## unsupported (-111) nanosheet comprising 5 cationic layers of m-ZrO2 (P21/c), without adsorbed species
r²SCAN+rVV10 results
remark: not checked against measurements
effective coordination number (ECN) in cation layer 1 from the surface, top and bottom averaged: 5.8
effective coordination number (ECN) in cation layer 2 from the surface, top and bottom averaged: 6.8
effective coordination number (ECN) in cation layer 3 from the surface, top and bottom averaged: 6.7

## Al(N(CH3)2)(EtCp) adsorbed on Al/Co-terminated CoAl(110)
rev-vdW-DF2 results
closest Al(ads)–Co(surf) contact: 2.39 Å
nearest-neighbor distance from adsorbate Al to surface Al: 2.54 Å
closest C(ads)–Co(surf) contact: 2.06 Å
closest C(ads)–Al(surf) contact: 2.31 Å
longest C-C bond length in the adsorbate: 1.53 Å
d_Al–C of the adsorbed species: 2.20 Å

## gas-phase reaction SbH2(SMe) → SbH + MeSH
transition-state theory on r²SCAN-D4//PBE0-D3(BJ) results
remark: not checked against measurements; the products need a change of spin
base-10 logarithm of the high-pressure limiting rate constant (in s⁻¹) at 200 °C: -2.6
base-10 logarithm of the high-pressure limiting rate constant (in s⁻¹) at 300 °C: 0.2
base-10 logarithm of the high-pressure limiting rate constant (in s⁻¹) at 400 °C: 2.2

## cleavage of chlorine from surface-bound AlCl2I, with AlClI and Cl both staying adsorbed, on Al3Ti(110) terminated by aluminum
harmonic transition-state theory on RPBE//rev-vdW-DF2 results
200 °C forward rate constant, log10(k/s⁻¹): 10.7
300 °C forward rate constant, log10(k/s⁻¹): 11.1
400 °C forward rate constant, log10(k/s⁻¹): 11.3
lg(k_rev/s⁻¹) at 300 °C, site-normalised, unit coverages: 11.2
log10 of the reaction probability per gas-surface collision at 300 °C: 0.0

## Si(111) with a monolayer of H in on-top sites (one per top-layer Si), recoil ejection of H from the surface, outward normal impulse on an outermost hydrogen atom bound to 1 surface silicon atom, 1.15 nm² simulation cell at 0 K
RPBE on r²SCAN geometries results
remark: the same calculation in r2SCAN missed its lab check on differences between elements' cohesive energies
neutral H removal energy at frozen geometry: 3.36 eV

## cleavage of the Si–N bond of the silicon nitride cluster model Si(OH)3-NH2 by H2SO4 in aqueous solution, reactants plus 3 explicit H2O, preformed etchant complex conc. 1 M, associative mechanism
ωB97M-V/SMD//B3LYP-D4 results
remark: this method missed its lab check; the change with temperature is unreliable; ωB97M-V's Si-N barriers are far below those from measured etch rates
Δ‡G at 80 °C (greatest increase from the reactants or any preceding local minimum): 25.2 kJ mol⁻¹
log10(k_Eyring/s⁻¹) per bond at 80 °C with 1 mol/L pre-associated etchant: 9.1
Δ‡G at 160 °C (greatest increase from the reactants or any preceding local minimum): 22.8 kJ mol⁻¹
log10(k_Eyring/s⁻¹) per bond at 160 °C with 1 mol/L pre-associated etchant: 10.2

## reaction of [Bi(H2O)8]³⁺ with H3SiO4⁻ in water to give [Bi(H3SiO4)(H2O)7]²⁺ and H2O, ligand, in any protonation state: silicate
ωB97M-V/C-PCM//B3LYP-D4 with no outer waters results
remark: the same calculation in ωB97M-V/SMD missed its lab check
log10 of the complex formation constant at 25 °C: 28.1

## Si-terminated TiSi(210) slab with TiCl adsorbed (bulk axes b < c < a)
r²SCAN+rVV10//rev-vdW-DF2 results
remark: the same calculation in rev-vdW-DF2 missed its lab check
formation energy with Ti(s), HCl(g) and H2(g) as reference states: -1.66 eV

## hexagonal wurtzite AlN having Mg on 6.25% of its cation sites and compensating vacancies on 2.08% of its N sites, zero external stress, random alloy modelled by one Al45Mg3N47 SQS
r²SCAN+rVV10 results
crystal volume per cation-sublattice site: 21.14 Å3
axial ratio: 1.594
⟨u⟩: 0.3853

## amorphous InGaZnO4 (cooled at 270 K/ps), O atom (bonded to 2 In and 1 Zn; 3.43 Å from the defect) at interstitial H (charge -1; as H on metal; nearest metals Zn at 1.7 Å, Zn at 1.7 Å, Zn at 2.4 Å, Zn at 2.5 Å and Zn at 3.0 Å)
HSE06 on r²SCAN geometries results
remark: such values missed their lab check; a learned potential made the glass; usually not the lowest form at this charge
¹⁷O quadrupolar coupling constant C_Q: 5.79 MHz

## Si2ON2 (Cmc21), Fe on Si's site
r²SCAN with HSE06 band edges results
remark: this method missed its lab check on levels
zero-phonon line for electron capture in charge state 0: 4.88 eV
Franck-Condon shift dFC for capture of an electron by a center of charge 0: 0.80 eV
average phonon energy ⟨ħω⟩ for electron trapping at a defect of charge 0: 104 meV
lower bound on the electron–phonon coupling strength (Huang–Rhys S) for electron capture at defect charge 0: 7.7
configuration-coordinate crossing-point barrier for electron capture by the 0 charge state: 5.20 eV
emission linewidth at 300 K for electron capture by the 0 charge state: 0.69 eV

## hydroxyl-covered monoclinic HfO2(-111) with OH densities of 2.3 nm⁻² (terminal) and 2.3 nm⁻² (bridging), Br atom (bonded to Hf) of intact adsorbed HfBr4, θ = 0.76 nm⁻²
r²SCAN on r²SCAN+rVV10 geometries results
remark: at best metastable, as a reacted form is lower; a bond of the surface opens
Bader charge on Br in the ground state: -0.60 e
Bader charge of Br with the core hole (hole charge included): 0.10 e
increase in the adsorbate's Bader electron population with the core hole (an overestimate of the charge transfer): 0.24

## gas-phase dissociative ionization e⁻ + SnEtCl → SnEt⁺ + Cl + 2 e⁻
r²SCAN-D4//ωB97X-D3(BJ) results
remark: not checked against measurements
0 K thermochemical limit for the reaction: 10.81 eV

## Zr2InC MAX phase, r2SCAN-relaxed structure
r²SCAN + SOC results
areal ballistic conductance for transport normal to the (0001) plane: 0.130 ×10¹⁵ S/m²
areal ballistic conductance for transport normal to the (10-10) plane: 0.418 ×10¹⁵ S/m²
areal ballistic conductance for transport normal to the (11-20) plane: 0.397 ×10¹⁵ S/m²
areal ballistic conductance for transport normal to the (10-11) plane: 0.413 ×10¹⁵ S/m²

## single PtSe2 sheet on a polar monolayer Ga2S3 substrate of the α-In2Se3 structure type, 1x1 on 1x1, misfit strain in the polar layer, difference between its polarization states, P toward PtSe2 minus P away
HSE06-D3(BJ) on r²SCAN+rVV10 geometries results
remark: not checked against measurements
ΔE/A: 1.79 meV/Å²
shift of the electrostatic potential in the vacuum above relative to that in the vacuum below: 3.070 V

## an isolated pair of neutral Si and W atoms, lowest electronic state found, spin-unrestricted
scalar-relativistic r²SCAN results
number of unpaired electrons (nα − nβ) at r = 0.7 Å: 0.00
number of unpaired electrons (nα − nβ) at r = 0.8 Å: 0.00
number of unpaired electrons (nα − nβ) at r = 0.9 Å: 0.00
number of unpaired electrons (nα − nβ) at r = 1 Å: 2
number of unpaired electrons (nα − nβ) at r = 1.1 Å: 2
number of unpaired electrons (nα − nβ) at r = 1.2 Å: 2